Calculated properties

formula & space group & theory & result \\
\hline
tetragonal Ga$_{7}$AgCa$_{2}$ & P$\bar{4}$m2, tetragonal & r2SCAN meta-GGA & Fermi velocity 8.75 10⁵ m/s; plasma frequency along a 5.59 eV; plasma frequency along b 5.59 eV; plasma frequency along c 2.37 eV \\
orthorhombic GaPdY & Pnma, orthorhombic & r2SCAN meta-GGA & Fermi velocity 4.42 10⁵ m/s \\
NiAs-type TiSb & P6$_{3}$/mmc, hexagonal & r2SCAN meta-GGA & Fermi velocity 2.15 10⁵ m/s; plasma frequency along a 1.65 eV; plasma frequency along b 1.65 eV; plasma frequency along c 2.79 eV \\